{"formula": "Cu at the (20-21)[1-210] symmetric tilt grain boundary in hcp Ru", "case": "substituting for Ru 2.2 Å from the boundary plane, one solute atom per 0.72 nm²", "xc": "r²SCAN", "remark": "this method missed its lab check", "solute binding energy relative to a substitutional site in bulk Ru, negative if bound [eV]": -0.31}